Calculated properties

With HSE12s+SOC, we obtain for AlGeSb (P-3m1, No. 164) a near-Fermi-level density of states (DOS, window half-width ≈ 0.2 eV) of 0.033 states/eV per atom.
With TPSS, we obtain for hcp Ag (-2% (11-20) biaxial strain) a near-Fermi-level density of states (DOS, window half-width ≈ 0.2 eV) of 0.277 states/eV per atom and a mean Fermi speed of 13.54 10⁵ m/s.
With r²SCAN, we obtain for TiCoAgCu (P4mm) (at 6 GPa) a near-Fermi-level density of states (DOS, window half-width ≈ 0.2 eV) of 0.849 states/eV per atom, a mean Fermi speed of 2.384 10⁵ m/s, a direction-averaged ωp of 3.788 eV, an ωp (basal plane) of 4.005 eV, an unscreened plasma frequency along c of 3.314 eV and a bulk resistivity × MFP, directional mean of 10.80 10⁻¹⁶ Ω m².
Calculations on AlYScMg (F-43m, No. 216) with r²SCAN yield a near-Fermi-level density of states (DOS, window half-width ≈ 0.2 eV) of 0.573 states/eV per atom, a mean Fermi speed of 3.750 10⁵ m/s, a Hill-averaged shear modulus GH of 41.63 GPa, a Young's modulus (Voigt–Reuss–Hill average) of 102.0 GPa, a C11 of 87.07 GPa and a C12 of 49.14 GPa.
Calculations on As2Al2N3P (Pmm2) with r²SCAN yield a near-Fermi-level density of states (DOS, window half-width ≈ 0.2 eV) of 0.036 states/eV per atom.
With r²SCAN, we obtain for NiCu3Mg2 (P-3m1) (on the lattice of NiCu3Al2) a near-Fermi-level density of states (DOS, window half-width ≈ 0.2 eV) of 0.465 states/eV per atom.
Calculations on InTa3 (P4/mmm, No. 123) (-1.2% (100) biaxial strain) with rev-vdW-DF2 yield a near-Fermi-level density of states (DOS, window half-width ≈ 0.2 eV) of 0.575 states/eV per atom, a mean Fermi speed of 3.558 10⁵ m/s, a strain-induced change in total energy of 3.800 meV atom⁻¹ and a ⟨σ∥⟩ (tension positive) of -2.554 GPa.
Calculations on Al2AgRu3Ti2 (I-4m2, No. 119) with HSE yield a near-Fermi-level density of states (DOS, window half-width ≈ 0.2 eV) of 0.278 states/eV per atom.
With MS-B86bl, we obtain for NbHfN2 (Pmma, No. 51) a near-Fermi-level density of states (DOS, window half-width ≈ 0.2 eV) of 0.416 states/eV per atom.
With GGA-PBEsol, we obtain for NiNb4 (C2/m, No. 12) (fixed Nb4Pd cell) a near-Fermi-level density of states (DOS, window half-width ≈ 0.2 eV) of 1.007 states/eV per atom.
Calculations on GeTe3 (P4/mmm, No. 123) with DFT-LDA (remark: doubtful: the k-mesh, or the interpolation on it, may be too coarse) yield a near-Fermi-level density of states (DOS, window half-width ≈ 0.2 eV) of 0.378 states/eV per atom and a mean Fermi speed of 11.78 10⁵ m/s.
With MS1, we obtain for GaNiV4C2 (P-6m2, No. 187) a near-Fermi-level density of states (DOS, window half-width ≈ 0.2 eV) of 0.525 states/eV per atom.
Calculations on ordered W0.25Mo0.75 (Cmmm, No. 65) with DFT-LDA yield a near-Fermi-level density of states (DOS, window half-width ≈ 0.2 eV) of 0.600 states/eV per atom and a mean Fermi speed of 7.240 10⁵ m/s.
Calculations on TiZr2HfN4 (Pmm2, No. 25) with MS2 yield a near-Fermi-level density of states (DOS, window half-width ≈ 0.2 eV) of 0.289 states/eV per atom.
With HSE, we obtain for InAgTiZr (P4mm, No. 99) a near-Fermi-level density of states (DOS, window half-width ≈ 0.2 eV) of 0.756 states/eV per atom and a mean Fermi speed of 3.246 10⁵ m/s.
With HSE, we obtain for NiMoGe (P-6m2, No. 187) a near-Fermi-level density of states (DOS, window half-width ≈ 0.2 eV) of 0.770 states/eV per atom, a mean Fermi speed of 3.316 10⁵ m/s, a Hill-averaged shear modulus GH of 77.67 GPa, a Young's modulus (Voigt–Reuss–Hill average) of 209.4 GPa, a C11 of 327.9 GPa and a C12 of 233.8 GPa.
Calculations on Ru4Sr2Si3Ge (Amm2, No. 38) (at p = 10 GPa) with GGA-PBEsol yield a near-Fermi-level density of states (DOS, window half-width ≈ 0.2 eV) of 0.388 states/eV per atom.
With GGA-PBEsol, we obtain for CuTaTi (P4/nmm, No. 129) (at p = 9 GPa) a near-Fermi-level density of states (DOS, window half-width ≈ 0.2 eV) of 0.860 states/eV per atom.
With r²SCAN-L, we obtain for ordered AlP0.5As0.5 (R-3m, No. 166) (+0.8% (0001) biaxial strain) a near-Fermi-level density of states (DOS, window half-width ≈ 0.2 eV) of 0.322 states/eV per atom, a strain-induced change in total energy of 1.072 meV atom⁻¹ and a ⟨σ∥⟩ (tension positive) of 1.370 GPa.
Calculations on Zn2In7 (P-31m, No. 162) (fixed In7Pb2 cell) with MS-PBEl (remark: doubtful) yield a near-Fermi-level density of states (DOS, window half-width ≈ 0.2 eV) of 0.548 states/eV per atom.
With r²SCAN, we obtain for V4Pt (R-3m) a near-Fermi-level density of states (DOS, window half-width ≈ 0.2 eV) of 0.931 states/eV per atom.
With GGA-PBEsol, we obtain for Ta4Si2CN (P-3m1, No. 164) a near-Fermi-level density of states (DOS, window half-width ≈ 0.2 eV) of 0.369 states/eV per atom, a Hill-averaged shear modulus GH of 103.2 GPa, a Young's modulus (Voigt–Reuss–Hill average) of 271.0 GPa, a C11 of 311.0 GPa, a C12 of 180.3 GPa and a C13 of 211.9 GPa.
With DFT-LDA, we obtain for ZrScF6 (Fm-3m, No. 225) a near-Fermi-level density of states (DOS, window half-width ≈ 0.2 eV) of 0.517 states/eV per atom.
Calculations on AlCaBa2 (P4mm, No. 99) with PBEsol+D3(BJ) yield a near-Fermi-level density of states (DOS, window half-width ≈ 0.2 eV) of 1.165 states/eV per atom and a mean Fermi speed of 2.957 10⁵ m/s.
With r²SCAN, we obtain for ScHf2N (Cmmm) (on the lattice of ScTi2N) a near-Fermi-level density of states (DOS, window half-width ≈ 0.2 eV) of 0.677 states/eV per atom, a mean Fermi speed of 3.994 10⁵ m/s, a direction-averaged ωp of 5.089 eV and a bulk resistivity × MFP, directional mean of 9.466 10⁻¹⁶ Ω m².
Calculations on Rh2Cu3 (I4/mmm) (at 16 GPa) with optB88-vdW yield a near-Fermi-level density of states (DOS, window half-width ≈ 0.2 eV) of 1.339 states/eV per atom and a max. atomic spin moment ms of 0.014 μ_B.
With r²SCAN, we obtain for AgPdTi4 (Cmmm, No. 65) a near-Fermi-level density of states (DOS, window half-width ≈ 0.2 eV) of 0.520 states/eV per atom.
With r²SCAN, we obtain for PtCo2Ti (P4/mmm, No. 123) (-0.75% (001) biaxial strain) (remark: doubtful) a near-Fermi-level density of states (DOS, window half-width ≈ 0.2 eV) of 0.508 states/eV per atom, a mean Fermi speed of 3.168 10⁵ m/s, a spin polarization around the Fermi energy of -89.21 %, a max. atomic spin moment ms of 1.409 μ_B, a strain-induced change in total energy of 1.598 meV atom⁻¹ and a ⟨σ∥⟩ (tension positive) of -2.760 GPa.
With MVS, we obtain for MgRuSn2O6 (C2/m) a near-Fermi-level density of states (DOS, window half-width ≈ 0.2 eV) of 0.309 states/eV per atom, a spin polarization around the Fermi energy of -69.53 % and a max. atomic spin moment ms of 0.516 μ_B.
With HSE, we obtain for NiZnY2B2N2 (P-4m2, No. 115) a near-Fermi-level density of states (DOS, window half-width ≈ 0.2 eV) of 0.267 states/eV per atom.
Calculations on ScZrN (P-6m2) (+1.5% biaxial strain in the (11-20) plane) with HSEsol yield a near-Fermi-level density of states (DOS, window half-width ≈ 0.2 eV) of 0.226 states/eV per atom, a strain-induced change in total energy of 6.117 meV atom⁻¹ and a ⟨σ∥⟩ (tension positive) of 4.199 GPa.
With DFT-LDA, we obtain for AgBa2 (I4/mmm, No. 139) a near-Fermi-level density of states (DOS, window half-width ≈ 0.2 eV) of 0.865 states/eV per atom and a mean Fermi speed of 4.075 10⁵ m/s.